DFT results

Calculations on monoclinic BaSr2CaIr4 in Pm (superlattice period 1 + 1) with mBEEF yield a density of states within about 0.4 eV of the Fermi level of 0.542 states/eV per atom.
Calculations on rhombohedral Ta2Nb2C3 in R-3m (superlattice period 2 + 2) with TASK yield a density of states within about 0.4 eV of the Fermi level of 0.262 states/eV per atom.
With TM, we obtain for monoclinic TaAlSi in P2_1/m (superlattice period 4 + 4) a density of states within about 0.4 eV of the Fermi level of 0.365 states/eV per atom.
With DFT-r2SCAN, we obtain for orthorhombic WIrCo2 in Amm2 a density of states within about 0.4 eV of the Fermi level of 0.561 states/eV per atom, a spin polarisation near the Fermi level of -1.99 % and a largest spin moment on one atom of 1.237 μB.
Calculations on orthorhombic HfIrSi in Pnma with DFT-HSE06 yield a density of states within about 0.4 eV of the Fermi level of 0.408 states/eV per atom.
Calculations on hexagonal BaCaHg2Ge2 in P-6m2 (superlattice period 2 + 2) with DFT-r2SCAN (remark: doubtful) yield a density of states within about 0.4 eV of the Fermi level of 0.191 states/eV per atom.
With rVV10, we obtain for rhombohedral NbSeS in R3m (superlattice period 4 + 4) a density of states within about 0.4 eV of the Fermi level of 0.748 states/eV per atom, a shear modulus (Hill average) of 24.33 GPa, a Young's modulus (Hill average) of 62.67 GPa, an elastic constant C11 of 149.6 GPa, an elastic constant C12 of 53.77 GPa and an elastic constant C13 of 13.47 GPa.
With DFT (LDA), we obtain for orthorhombic SrNi2Ge in Pmmn (remark: doubtful: the average over energy may be far from the value at the Fermi level itself, and can even change the other way) a density of states within about 0.4 eV of the Fermi level of 0.509 states/eV per atom.
Calculations on Ni4BC in P-3m1 (2 + 2 superlattice) with DFT-r2SCAN yield a density of states within about 0.4 eV of the Fermi level of 0.445 states/eV per atom.
Calculations on NiPtZn6 in P4/nmm (2 + 2 superlattice) with vdW-DF3-opt2 yield a density of states within about 0.4 eV of the Fermi level of 0.262 states/eV per atom.
Calculations on rhombohedral Cu3Ni3Li2 in R-3m (superlattice period 1 + 1) with SCAN+rVV10 yield a density of states within about 0.4 eV of the Fermi level of 0.731 states/eV per atom.
With r²SCAN+rVV10, we obtain for WPtRhCo in Pma2 (2 + 2 superlattice) a density of states within about 0.4 eV of the Fermi level of 0.636 states/eV per atom, a spin polarisation near the Fermi level of -1.48 % and a largest spin moment on one atom of 1.546 μB.
Calculations on hexagonal TiPd2Al in P6_3/mmc with MS-PBEl yield a density of states within about 0.4 eV of the Fermi level of 0.619 states/eV per atom.
Calculations on Y2RuZnB in P4/mmm with r²SCAN+SOC yield a density of states within about 0.4 eV of the Fermi level of 0.520 states/eV per atom.
With DFT-PBEsol, we obtain for hexagonal Ba2Co3Rh3Pb4 in P6/mmm (superlattice period 1 + 1) (remark: doubtful) a density of states within about 0.4 eV of the Fermi level of 0.906 states/eV per atom, a spin polarisation near the Fermi level of -37.28 % and a largest spin moment on one atom of 0.499 μB.
Calculations on tetragonal BaAu2Al2 in P4/nmm with DFT-PBEsol yield a density of states within about 0.4 eV of the Fermi level of 0.577 states/eV per atom.
Calculations on tetragonal InSn in P4/nmm (superlattice period 2 + 2) with DFT-PBEsol yield a density of states within about 0.4 eV of the Fermi level of 0.487 states/eV per atom.
Calculations on tetragonal Fe6Sc2N in P4/mmm with r²SCAN-L yield a density of states within about 0.4 eV of the Fermi level of 0.666 states/eV per atom, a spin polarisation near the Fermi level of -42.31 % and a largest spin moment on one atom of 2.194 μB.
With HSE12s, we obtain for YGe2 in I41/amd a density of states within about 0.4 eV of the Fermi level of 0.313 states/eV per atom.
Calculations on cubic ZrPtNiCd in F-43m with AM05 yield a density of states within about 0.4 eV of the Fermi level of 0.677 states/eV per atom.
With OFR2, we obtain for orthorhombic TaNbV2Cr2 in Imm2 (superlattice period 1 + 1) a density of states within about 0.4 eV of the Fermi level of 0.582 states/eV per atom.
Calculations on orthorhombic CdHgSn2Se2 in Pccm (superlattice period 1 + 1) with r²SCAN-L (remark: doubtful) yield a density of states within about 0.4 eV of the Fermi level of 0.174 states/eV per atom.
Calculations on NaCl-type indium(III) arsenide with DFT-r2SCAN yield a density of states within about 0.4 eV of the Fermi level of 0.496 states/eV per atom, a shear modulus (Hill average) of 32.90 GPa, a Young's modulus (Hill average) of 85.66 GPa, an elastic constant C11 of 148.7 GPa, an elastic constant C12 of 33.74 GPa and an elastic constant C44 of 22.24 GPa. As measured, InAs (F-43m) has a shear modulus of 30.5 GPa (isotropic average) and a Young's modulus of 74 GPa.
With DFT-r2SCAN, we obtain for NiIrGe2 in P21/c (2 + 2 superlattice) a density of states within about 0.4 eV of the Fermi level of 0.305 states/eV per atom.